Calculated properties

Crystal  Space group  Case  experimental value  Functional  Result
IrCoTi$_{2}$  Fm$\bar{3}$m, #225  -  -  r2SCAN  volumetric mass density 10.12 g cm⁻³; energy above the lowest-energy combination of other phases -56 meV/atom; cohesion energy 6.04 eV/atom; total DOS at the Fermi energy 0.58 per eV per atom
TlCdI2Cl  Cmcm  no spin  -  r2SCAN  volumetric mass density 5.90 g cm⁻³; cohesion energy 2.31 eV/atom
Cr$_{2}$RbSbSe$_{2}$  P$\bar{6}$m2, #187  -  -  r2SCAN+rVV10  volumetric mass density 5.46 g cm⁻³; energy above the lowest-energy combination of other phases 38 meV/atom; cohesion energy 3.50 eV/atom
Lu3O2NSe  R3m  -  -  r2SCAN  volumetric mass density 9.93 g cm⁻³; energy above the lowest-energy combination of other phases 82 meV/atom; cohesion energy 6.57 eV/atom
YbTaO4  C2/c  -  -  PBE  volumetric mass density 9.42 g cm⁻³; energy above the lowest-energy combination of other phases -31 meV/atom; cohesion energy 6.68 eV/atom; total DOS at the Fermi energy 0.55 per eV per atom
2H-WTe2  P63/mmc  -  WTe2 (Pmn21): density 9.43 g/cm³  r2SCAN+rVV10  volumetric mass density 9.18 g cm⁻³; energy above the lowest-energy combination of other phases 45 meV/atom; cohesion energy 4.54 eV/atom
full-Heusler AlCrCo$_{2}$  -  -  -  r2SCAN+rVV10  volumetric mass density 7.24 g cm⁻³; energy above the lowest-energy combination of other phases 72 meV/atom; cohesion energy 4.56 eV/atom; total DOS at the Fermi energy 0.54 per eV per atom
Heusler AlTiFe$_{2}$  -  -  -  PBE  volumetric mass density 6.26 g cm⁻³; energy above the lowest-energy combination of other phases -80 meV/atom; cohesion energy 5.09 eV/atom; total DOS at the Fermi energy 0.89 per eV per atom
GaWCl8  Cmcm  -  -  r2SCAN+U+rVV10  volumetric mass density 3.39 g cm⁻³; energy above the lowest-energy combination of other phases -2 meV/atom
RhSi  P21/c  -  RhSi (B20, P213): density 8.5 g/cm³ (X-ray density)  r2SCAN  volumetric mass density 8.24 g cm⁻³; energy above the lowest-energy combination of other phases 25 meV/atom; total DOS at the Fermi energy 0.07 per eV per atom
SnTl$_{3}$S$_{4}$  I$\bar{4}$3m, #217  -  -  r2SCAN  volumetric mass density 6.73 g cm⁻³; energy above the lowest-energy combination of other phases 78 meV/atom; cohesion energy 3.06 eV/atom; total DOS at the Fermi energy 0.51 per eV per atom
AlNi$_{2}$CaO$_{6}$  C2, #5  -  -  r2SCAN+rVV10  volumetric mass density 4.17 g cm⁻³; cohesion energy 5.40 eV/atom
Ir$_{2}$RuB$_{2}$  P$\bar{6}$m2, #187  -  -  r2SCAN  volumetric mass density 14.79 g cm⁻³; cohesion energy 6.79 eV/atom; total DOS at the Fermi energy 0.44 per eV per atom
Na$_{4}$Cu$_{3}$MnO$_{12}$  Cm, #8  -  -  r2SCAN  volumetric mass density 2.97 g cm⁻³; cohesion energy 3.76 eV/atom; total DOS at the Fermi energy 0.40 per eV per atom
CeNiCu  Pnma  -  -  r2SCAN  volumetric mass density 8.51 g cm⁻³; energy above the lowest-energy combination of other phases 58 meV/atom; cohesion energy 4.39 eV/atom; total DOS at the Fermi energy 1.15 per eV per atom
LaTa2O6  P4/mmm  -  -  PBE  volumetric mass density 7.76 g cm⁻³; energy above the lowest-energy combination of other phases 33 meV/atom; cohesion energy 7.38 eV/atom; total DOS at the Fermi energy 0.37 per eV per atom
Bi$_{2}$O$_{3}$  C2/c, #15  -  Bi2O3 (P21/c): cohesive energy 1735.6 kJ/mol (298 K, enthalpy of atomisation at 298.15 K); Bi2O3 (monoclinic, P21/c): density 9200 kg/m³, or 9.2 g/cm³  PBE  volumetric mass density 8.87 g cm⁻³; cohesion energy 4.04 eV/atom
BiHoSr$_{2}$O$_{6}$  P2$_{1}$/c, #14  -  -  PBE  volumetric mass density 7.06 g cm⁻³; energy above the lowest-energy combination of other phases -49 meV/atom
CaAlF5  C2221  -  -  r2SCAN  volumetric mass density 3.09 g cm⁻³; energy above the lowest-energy combination of other phases 34 meV/atom; cohesion energy 5.43 eV/atom
Pb$_{2}$S  P$\bar{3}$m1, #164  -  -  r2SCAN+rVV10  volumetric mass density 9.14 g cm⁻³; energy above the lowest-energy combination of other phases 219 meV/atom; cohesion energy 3.32 eV/atom; total DOS at the Fermi energy 0.51 per eV per atom
HoO$_{2}$H  Pmn2$_{1}$, #31  -  -  r2SCAN+rVV10  volumetric mass density 7.31 g cm⁻³; energy above the lowest-energy combination of other phases 47 meV/atom
Ni$_{3}$Co$_{2}$Mn$_{4}$Mg  Pm, #6  -  -  r2SCAN  volumetric mass density 7.31 g cm⁻³; cohesion energy 4.01 eV/atom; total DOS at the Fermi energy 0.265 per eV per atom
BiSbTeSe$_{2}$  R3m, #160  -  -  r2SCAN+D4  volumetric mass density 6.77 g cm⁻³; energy above the lowest-energy combination of other phases -3 meV/atom
Fe$_{2}$PbO$_{4}$  Ama2, #40  -  -  r2SCAN+U  volumetric mass density 5.79 g cm⁻³; energy above the lowest-energy combination of other phases 36 meV/atom
L12 Mn3Ir  Pm-3m  -  density 11070 kg/m³ (L12 (AuCu3 type))  PBE  volumetric mass density 11.84 g cm⁻³; energy above the lowest-energy combination of other phases -8 meV/atom; cohesion energy 4.94 eV/atom; total DOS at the Fermi energy 0.81 per eV per atom
CaSeO$_{3}$  P2$_{1}$3, #198  -  -  PBE  volumetric mass density 3.64 g cm⁻³; energy above the lowest-energy combination of other phases 20 meV/atom; cohesion energy 4.64 eV/atom
LaF$_{3}$  Pmmn, #59  -  LaF3 (P-3c1): density 5.962 g/cm³ (single crystal, 208 K), cohesive energy 6.13 eV per atom (heats of formation)  r2SCAN  volumetric mass density 6.41 g cm⁻³; energy above the lowest-energy combination of other phases 95 meV/atom; cohesion energy 6.06 eV/atom
Ga$_{2}$LiNaTe$_{4}$  I$\bar{4}$, #82  -  -  r2SCAN+rVV10  volumetric mass density 4.45 g cm⁻³; energy above the lowest-energy combination of other phases 31 meV/atom; cohesion energy 3.04 eV/atom
P$_{4}$S$_{4}$N$_{2}$H$_{6}$  P1, #1  -  -  r2SCAN+rVV10  volumetric mass density 1.82 g cm⁻³; energy above the lowest-energy combination of other phases 58 meV/atom; cohesion energy 3.37 eV/atom
YLiSF$_{2}$  Cmcm, #63  -  -  r2SCAN  volumetric mass density 4.17 g cm⁻³; cohesion energy 5.34 eV/atom
Cr$_{3}$P$_{2}$O$_{8}$  C2, #5  -  -  r2SCAN+U+rVV10  volumetric mass density 3.94 g cm⁻³; energy above the lowest-energy combination of other phases 97 meV/atom
MnO(SO$_{4}$)·H$_{2}$O  C2, #5  -  -  r2SCAN  volumetric mass density 2.99 g cm⁻³; energy above the lowest-energy combination of other phases 33 meV/atom; cohesion energy 4.20 eV/atom